Simulation summary

Formula & Space group & Case & Method & Remark & Result \\
\hline
CaSi & Cmcm & Si excess of 0.2 at.% & r²SCAN + transition-state theory with r²SCAN vibrations & this method missed its lab check on diffusion in compounds; uses lower magnetic states in which it wasn't relaxed; a lower path may exist & E$_a$ of the formula-unit net-transport diffusivity (not tracer) at 300 °C, ∥ b 1.50 eV; log10 D$_b$ of whole formula units (D$_b$ in cm²/s, net transport along b, not tracer) at 100 °C -23.8; log10 D$_b$ of whole formula units (D$_b$ in cm²/s, net transport along b, not tracer) at 300 °C -16.7; log10 D$_b$ of whole formula units (D$_b$ in cm²/s, net transport along b, not tracer) at 400 °C -14.8; b-axis D$_0$ of the net-transport diffusivity of complete formula units, not tracer 0.0003 cm²/s; b-axis activation volume for net diffusive transport of whole formula units (not tracer diffusion) 1.25 atomic volumes \\
RhSi & Pnma & stoichiometric compound & RPBE + transition-state theory with r²SCAN vibrations & the same calculation in r2SCAN missed its lab check on diffusion in compounds; a lower path may exist & E$_a$ of the formula-unit net-transport diffusivity (not tracer) at 300 °C, ∥ b 3.88 eV; log10 D$_b$ of whole formula units (D$_b$ in cm²/s, net transport along b, not tracer) at 100 °C -51.7; log10 D$_b$ of whole formula units (D$_b$ in cm²/s, net transport along b, not tracer) at 300 °C -33.4; log10 D$_b$ of whole formula units (D$_b$ in cm²/s, net transport along b, not tracer) at 400 °C -28.3 \\